Calculations on Hf on In's site with added H near the interface of amorphous HfO2 on amorphous In3GaZn2O8 (3.1 Å into the amorphous In3GaZn2O8 from interface 1) with DFT-HSE06 (remark: one site in one model; not checked against measurements) yield a binding energy (positive if bound) relative to interstitial H 6.3 Å into the amorphous In3GaZn2O8 (Fermi level at the VBM of amorphous In3GaZn2O8) of -0.39 eV, a binding energy (positive if bound) relative to interstitial H 6.3 Å into the amorphous In3GaZn2O8 (Fermi level at mid-gap of amorphous In3GaZn2O8) of -0.39 eV and a binding energy (positive if bound) relative to interstitial H 6.3 Å into the amorphous In3GaZn2O8 (Fermi level at the CBM of amorphous In3GaZn2O8) of -0.39 eV.